Computed values

| formula | system | method | remark | shortest Si-O bond distance [angstrom] | maximum Si–O bond length [angstrom] | Si–N(ads) bond length [angstrom] |
|---|---|---|---|---|---|---|
| dried a-SiO₂ with strained, exposed Si atoms and 1.4 free OH groups per nm² | surface Si atom (bonded to 4 O, and to N of the adsorbate; 1.5 Å below the adsorbate-free surface's top heavy atom) beside intact adsorbed NMe3, adsorption density 0.69 nm⁻² | r²SCAN+rVV10 | one small patch, and a learned potential made the glass; the surface is metastable, as it has a lower form | 1.71 | 1.75 | 1.95 |